Task: estimate the rev-vdW-DF2 result for Hg3Bi2S2Cl8 [C2/m] (+0.8% biaxial strain in the (100) plane).
Answer: average electron effective mass 1.45 m₀

Task: estimate the HSE06 result for orthorhombic AlGa₆PSb₆ [Imm2, no. 44] (biaxially strained by -3% in the (001) plane) (remark: doubtful: two programs disagree under PBEsol).
Answer: average electron effective mass 0.27 m₀

Q: What does TASK give for Cs2H2SSe [P-1] (P-1 order with 100% unlike pairs) (remark: doubtful)?
A: The average electron effective mass is 1.95 m₀.

Task: estimate the rev-vdW-DF2 result for rhombohedral Ge₃Bi₂Te₆ [R3̄m, no. 166] (under +1.8% shear between [11̄00] and [0001]).
Answer: average electron effective mass 0.10 m₀

Task: estimate the r2SCAN result for defect chalcopyrite Ga₂HgSe₄ ([001] axis strained uniaxially by +2%).
Answer: average electron effective mass 0.14 m₀

Q: What does r²SCAN+D3(BJ) give for monoclinic K₂Ti₄O₉ (potassium titanium oxide) [C2/m, no. 12] (P = 8 GPa) (remark: doubtful)?
A: The average electron effective mass is 2.47 m₀.

Q: What does r2SCAN give for tetragonal CdSiN₂ [I4̄2d, no. 122] (biaxially strained by +1.2% in the (001) plane)?
A: The average electron effective mass is 0.32 m₀.

Task: estimate the vdW-DF3-opt1 result for hexagonal diamond Si [P63/mmc].
Answer: average electron effective mass 0.27 m₀
In experiments on Si (phase not stated), the electron mass is 0.19 m_e (lowest value of the anisotropic mass).

Task: estimate the PBEsol result for orthorhombic TiSSe [I2₁2₁2₁, no. 24] ([010] axis strained uniaxially by -1%).
Answer: average electron effective mass 1.29 m₀

Task: estimate the sX-LDA result for RbHg2ScTe4 [I222].
Answer: average electron effective mass 0.45 m₀

Task: estimate the TM result for triclinic C₆H₈Al₂O₄ [P1̄, no. 2].
Answer: average electron effective mass 0.82 m₀

Q: What does r²SCAN+D3(BJ) give for trigonal ZnGa₂S₄ (zinc gallium sulfide) [P3̄m1, no. 164] (P = 4 GPa)?
A: The average electron effective mass is 0.45 m₀.

Task: estimate the r2SCAN result for 21H-SiC (biaxially strained by +1% in the (0001) plane).
Answer: average electron effective mass 0.46 m₀
In experiments on unstrained SiC (phase not stated), the electron mass is 0.6 m_e (mean value).

Q: What does PBEsol give for Pb2AlNbO6 [Fm-3m]?
A: The average electron effective mass is 0.56 m₀.

Task: estimate the HSE06 result for cubic Rb₂MgCdF₆ (rubidium magnesium cadmium fluoride) [Fm3̄m, no. 225] (biaxially strained by -2% in the (001) plane).
Answer: average electron effective mass 0.52 m₀

Q: What does mBEEF give for orthorhombic Be₃PbS₃Se [Pmm2, no. 25] (remark: doubtful)?
A: The average electron effective mass is 0.82 m₀.

Task: estimate the optB88-vdW result for tetragonal ZnGaAlS₄ (zinc gallium aluminum sulfide) [I4̄, no. 82].
Answer: average electron effective mass 0.26 m₀

Task: estimate the AM05+U result for CsNiF3 [Pm-3m].
Answer: average electron effective mass 2.44 m₀

Q: What does rSCAN give for pyrochlore Sc₂Si₂O₇ [Fd3̄m, no. 227]?
A: The average electron effective mass is 1.81 m₀.

Q: What does r2SCAN give for ilmenite-type MgGeO3 [R-3] (-0.5% uniaxial strain along [1-100])?
A: The average electron effective mass is 0.36 m₀.

Q: What does r2SCAN give for rhombohedral CdBe₄Se₂Te₃ [R3m, no. 160] (remark: doubtful)?
A: The average electron effective mass is 0.24 m₀.

Task: estimate the PBEsol result for orthorhombic LaAuO₂ (lanthanum gold oxide) [Pnnm, no. 58].
Answer: average electron effective mass 0.39 m₀

Task: estimate the r2SCAN result for LaYO3 [R-3] (-0.75% biaxial strain in the (11-20) plane).
Answer: average electron effective mass 0.65 m₀

Task: estimate the PBEsol result for tetragonal Ca₂Ba₂As₂O [I4/mmm, no. 139].
Answer: average electron effective mass 0.14 m₀

Task: estimate the PBEsol result for rhombohedral Al₂Ga₂BP₅ [R3m, no. 160].
Answer: average electron effective mass 0.23 m₀

Q: What does r2SCAN give for rhombohedral KInF₃ (potassium indium fluoride) [R3, no. 146]?
A: The average electron effective mass is 0.75 m₀.

Q: What does r2SCAN give for tetragonal CdAs₂ (cadmium arsenide) [I4₁22, no. 98] (biaxially strained by -0.8% in the (100) plane)?
A: The average electron effective mass is 0.11 m₀.
In experiments on unstrained CdAs2 (I4122), the electron mass is 0.2 m_e.

Q: What does GLLB-SC give for monoclinic ordered Sn₀.₂₅Ge₀.₇₅O₂ [C2/m, no. 12] ([100] axis strained uniaxially by +2%)?
A: The average electron effective mass is 0.26 m₀.

Q: What does r2SCAN give for YNiSb [F-43m] (-1.6% biaxial strain in the (001) plane) (remark: doubtful)?
A: The average electron effective mass is 0.77 m₀.

Q: What does PBEsol give for tetragonal AgNaAl₂Te₄ (silver sodium aluminum telluride) [I4̄, no. 82]?
A: The average electron effective mass is 0.15 m₀.

Task: estimate the r²SCAN+D3(BJ) result for C10H18Br2N4S2Sn [P-1] (remark: doubtful: the cell's symmetry or starting geometry may have kept it from a lower structure).
Answer: average electron effective mass 3.32 m₀

Task: estimate the r2SCAN result for orthorhombic AuYOS [Cmme, no. 67] (biaxially strained by -1% in the (001) plane).
Answer: average electron effective mass 2.40 m₀